Computed values

trigonal Sc6O (P-31m), -1.5% uniaxial strain along [0001] | DFT-PBEsol | mean density of states in a window of roughly ±0.2 eV centred on EF 1.434 states/eV per atom | strain energy per atom 1.609 meV per atom | uniaxial stress (+ tensile, − compressive) -1.797 GPa
In3Ge2Bi2 (C2/m) | AM05 | mean density of states in a window of roughly ±0.2 eV centred on EF 0.396 states/eV per atom
rhombohedral ZrNb3C3 (R3m) | MS0 | mean density of states in a window of roughly ±0.2 eV centred on EF 0.507 states/eV per atom
tetragonal BaAuIn3 (I4mm), -1% biaxial strain in the (110) plane | optPBE-vdW | mean density of states in a window of roughly ±0.2 eV centred on EF 0.421 states/eV per atom | strain energy per atom 1.517 meV per atom | average in-plane normal stress (+ tensile, − compressive) -0.758 GPa